Calculated properties

chalcopyrite-ordered GaSb₀.₅As₀.₅, neutral V_As, As-rich by r2SCAN+rVV10 => formation energy E_f 3.43 eV
Zr₂Te₃ in #148, neutral V_Zr, site 3a at 0 0 0, Zr-rich by r2SCAN+rVV10 => formation energy E_f 1.12 eV
SrMgSn in Pnma, neutral Sn vacancy, Sn-rich by r2SCAN => formation energy E_f 3.16 eV
Ca7CuPt2O12 in C2, neutral O vacancy, site 4c at 0.21 0.8 0.46, O-rich by r2SCAN => formation energy E_f 2.92 eV
CdAs in #61, neutral V_As, As-rich by r2SCAN => formation energy E_f 1.83 eV
CoNi₃Si₄ in #11, neutral V_Ni, site 2e at 0.51 0.25 0.6, Ni-rich by r2SCAN => formation energy E_f 2.12 eV
FeAl₆ in #63, neutral V_Al, site 8f at 0 0.35 0.1, Al-rich by r2SCAN => formation energy E_f 0.40 eV
LaNiSi in #109, neutral V_Si, Si-rich by r2SCAN => formation energy E_f 2.43 eV
ScNi₂In in #225, neutral V_Ni, Ni-rich by r2SCAN => formation energy E_f 0.36 eV
Ba2LaSbO6 in C2/m, neutral Ba vacancy, Ba-rich by r2SCAN => formation energy E_f 9.18 eV
B1 manganese(II) oxide, neutral V_Mn, Mn-rich by r2SCAN+U => formation energy E_f 2.66 eV
FeCo₁₀B₃ in #225, neutral V_Co, site 32f at 0.38 0.38 0.38, Co-rich by r2SCAN => formation energy E_f 1.50 eV
wurtzite silicon carbide, neutral V_Si, Si-rich by r2SCAN => formation energy E_f 7.64 eV
BaTiV2O8 in P-3m1, neutral V vacancy, V-rich by r2SCAN => formation energy E_f 11.75 eV
calcium carbide in #139, neutral V_C, C-rich by r2SCAN => formation energy E_f 2.94 eV
LaNi₅Sn in #194, neutral V_Sn, Sn-rich by r2SCAN (remark: ends as Ni on Sn's site beside a vacancy of Ni) => formation energy E_f 1.53 eV
hafnium molybdate in #163, neutral V_O, site 12i at 0.05 0.36 0.8, O-rich by r2SCAN+rVV10 => formation energy E_f 4.57 eV
tau-Ni₂₀AlB₁₄, neutral V_Al, Al-rich by r2SCAN => formation energy E_f 2.74 eV
Lu₂GeO₅ in #14, neutral V_O, site 4e at 0.4 0.68 0.49, O-rich by r2SCAN => formation energy E_f 3.94 eV
Heusler Co2FeGe in Fm-3m, neutral Ge vacancy, Ge-rich by r2SCAN (remark: ends as Co on Ge's site beside a vacancy of Co) => formation energy E_f 1.60 eV
CaLa₂Cu₂O₆ in #139, neutral V_Ca, Ca-rich by r2SCAN => formation energy E_f 6.72 eV
Hf₂Te₃ in #148, neutral V_Hf, site 3a at 0 0 0, Hf-rich by r2SCAN+rVV10 => formation energy E_f 0.08 eV
Nb₃B₄ in #71, neutral V_Nb, site 2a at 0 0 0, Nb-rich by r2SCAN => formation energy E_f 3.34 eV
N-melilite (Y₂Si₃O₃N₄), neutral V_Y, Y-rich by r2SCAN => formation energy E_f 10.67 eV
AlSiP₃ in #62, neutral V_Al, Al-rich by r2SCAN => formation energy E_f 3.63 eV
Zr₂V₂C₃ in #12, neutral v_V, V-rich by r2SCAN => formation energy E_f 4.46 eV
cobalt mononitride in #216, neutral V_Co, Co-rich by r2SCAN => formation energy E_f 2.62 eV
Sc₃Rh₅B₂ in #127, neutral V_Sc, site 2a at 0 0 0, Sc-rich by r2SCAN => formation energy E_f 3.78 eV
gamma-zinc phosphate, neutral V_Zn, site 4e at 0.04 0.14 0.62, Zn-rich by r2SCAN => formation energy E_f 6.80 eV
Ca₂PO₃N in #62, neutral V_Ca, site 4c at 0.16 0.25 0.58, Ca-rich by r2SCAN => formation energy E_f 7.44 eV
FeNiPt₂ in #123, neutral V_Fe, Fe-rich by r2SCAN => formation energy E_f 1.42 eV
lanthanum aluminum germanide in #109, neutral V_La, La-rich by r2SCAN => formation energy E_f 3.78 eV